Q: What does r2SCAN give for BaIr2BP (#107)?
A: The shear modulus is 65.0 GPa, the Young modulus is 163 GPa, the Poisson coefficient is 0.25, the density ρ is 9.99 g/cm^3, the modulus of hydrostatic compression is 98.7 GPa and the Ranganathan–Ostoja-Starzewski anisotropy index is 1.8.

Q: What does r2SCAN give for YNi2Ga (#194)?
A: The shear modulus is 46.0 GPa, the Young modulus is 120 GPa, the Poisson coefficient is 0.30, the density ρ is 7.02 g/cm^3, the modulus of hydrostatic compression is 96.8 GPa and the Ranganathan–Ostoja-Starzewski anisotropy index is 0.45.